DFT results

## hexagonal GaMg₂ (space group P6̄2c, #190)
DFT (r2SCAN) results
density: 3.33 g/cm³
energy above competing phases: -4 meV/atom
cohesive energy: 2.24 eV/atom
states at Fermi level: 0.31 per eV per atom
measured: density 3.25 g/cm³ (single crystal, X-ray density)